[HSE06 ΔSCF on r2SCAN+rVV10 geometries] hydroxylated m-HfO2(-111) with 2.3 terminal OH, 2.3 bridging OH and 2.3 H2O per nm², surface Hf atom (bonded to 6 O, and to O of the adsorbate; 1.9 Å below the adsorbate-free surface's top heavy atom) beside intact adsorbed acetic acid, adsorbed at a surface density of 0.76 × 10¹⁴ per cm² (remark: its lab check passed, but had no case like this; its calibration, in a metal, may not carry over; at best metastable, as a reacted form is lower; less sure for a transition metal in a compound): Hf 4f7/2 BE (vs. E_vac of the adsorbate-free surface, one-point calibration to experiment) = 21.23 eV